crystal & space group & method & result \\
\hline
Mo$_{6}$W$_{5}$Zr & Immm, No. 71 & r²SCAN & N(E$_{F}$) 0.42 per eV per atom \\
VAgCs$_{2}$Cl$_{6}$ & C2/m, No. 12 & r2SCAN+U+rVV10 & cell volume per atom 27.9 A^3/atom \\
BaNdAgS3 & Cmcm & r2SCAN+rVV10 & nearest-neighbour Ag–S distance 2.52 Å; nearest-neighbour Nd–S distance 2.85 Å; nearest-neighbour Ba–S distance 3.11 Å \\
HF & Cmcm & r2SCAN+rVV10 & effective mass of electrons along the crystallographic b axis 0.52 m0; effective electron mass in the a direction 0.59 m0; electron effective mass along c 0.68 m0 \\
Ga$_{3}$Zn$_{4}$AuY$_{2}$ & P$\bar{4}$m2, No. 115 & r²SCAN & formation energy from the elements -0.52 eV atom⁻¹ \\
AlCu$_{2}$SrS$_{4}$ & I$\bar{4}$2m, No. 121 & r²SCAN & net magnetic moment μ 0.00 μB/atom \\
LiPaBr5 & C2/c & r2SCAN+rVV10 & largest magnetic moment from the spin density integrated over an atomic sphere 0.97 Bohr magnetons; average spin splitting within 1 eV below the valence band maximum 0.000 eV; mean spin-splitting energy over the first 1 eV of the unoccupied bands 0.006 eV; energy difference E$_{non}$-AM − E$_{AM}$ between the most stable non-altermagnetic and altermagnetic orders 0.0 meV per magnetic atom \\
Ag$_{2}$MgCa$_{2}$ & P4/mbm, No. 127 & r²SCAN & ε″ (interband, 0.5 eV) 59; ε″ (interband, 0.75 eV) 45; ε″ (interband, 1 eV) 38; ε″ (interband, 1.25 eV) 20; ε″ (interband, 1.5 eV) 12; ε″ (interband, 2 eV) 5.4 \\